Simulation summary

Q: What does r2SCAN+D3(BJ) give for InGeTe3 (space group R-3)?
A: The electron effective mass m* is 0.11 m₀.

Task: estimate the r²SCAN result for a (101)-oriented Au4Nb surface (space group #139) (thickness t = 11.4 Å).
Answer: computed electronic band gap 0.0 eV

Q: What does r²SCAN give for neutral V_{Nb} in ordered Ta0.5Nb0.5W (space group #47) (calculated in a cell of 32 atoms)?
A: The N(E) within ~0.4 eV of EF is 0.706 states/eV per atom.

Task: estimate the r2SCAN+SOC result for a (0001)-oriented Rh3Ta surface (space group #166) (thickness t = 17.7 Å).
Answer: γ_surf 2.5 J/m2

Task: estimate the vdW-DF2 result for CrV3 (space group #12).
Answer: volume per atom 14 Å3/atom

Q: What does DFT-LDA give for ordered Sn0.4Si0.6 (space group #8)?
A: The N(E) within ~0.4 eV of EF is 0.101 states/eV per atom.

Q: What does r²SCAN give for Ti2HfSb (space group #63)?
A: The a is 3.937 Å, the cell length b is 20.10 Å, the cell parameter along the c axis is 3.941 Å, the density ρ is 8.433 g/cm3, the average nearest-neighbor distance is 2.839 Å and the smallest interatomic separation is 2.785 Å.

Task: estimate the GGA-PBEsol result for Ni4Ru3CoSi4 (space group #6).
Answer: N(E) within ~0.4 eV of EF 0.818 states/eV per atom, Voigt–Reuss–Hill shear modulus 93.21 GPa, aggregate Young's modulus Y (VRH) 249.0 GPa, ω_max(Γ) of the simulation cell 428.3 cm-1, E_mix (ref. CoNiSi and RuNiSi, both Pnma) 15.72 meV atom⁻¹ and VRH Poisson's ratio 0.336

Task: estimate the BLYP result for MoZrTi2C4 (space group #160).
Answer: N(E) within ~0.4 eV of EF 0.305 states/eV per atom

Q: What does r²SCAN give for neutral S_{Te} in ordered ScTe0.5S0.5 (space group #160) (28-site supercell, all Δμ = 0 relative to the elemental phases)?
A: The ΔEf is -1.0 eV.

Task: estimate the HSE result for a (11-20)-oriented AgCo2Ru surface (space group #156) (thickness t = 3.9 Å).
Answer: N(E) within ~0.2 eV of EF 0.240 states/eV per atom, electron spin polarization in an energy window around EF 18.67 % and maximum local spin moment 2.292 Bohr magnetons

Task: estimate the GGA-PBEsol result for the (100) surface of CaPd4Bi2 (space group P42/mnm) (8.0 Å film).
Answer: vacuum work function 3.5 eV

Q: What does GGA-PBEsol give for neutral Ag_{Mg} (site 2 of 2) in Cd3Ag3Mg2 (space group #187) (calculated in a cell of 24 atoms) (remark: doubtful)?
A: The N(E) within ~0.4 eV of EF is 0.274 states/eV per atom.

Task: estimate the GGA-PBEsol result for Si_{Ni} in δ-Ni2Al3 (1/18 substitution).
Answer: substitution energy 1.5 eV

Task: estimate the GGA-PBEsol result for Pb substituting for Mn in MnAl12 (space group Im-3) (1 in 4).
Answer: substitution energy 4.6 eV

Task: estimate the GGA-PBEsol result for a (001)-oriented GeSi5 surface (space group #13) (hydrogen-terminated film, 16.4 Å thick) (remark: doubtful: the cell's symmetry or starting geometry may have kept it from a lower structure).
Answer: CBM depth below vacuum 4.1 eV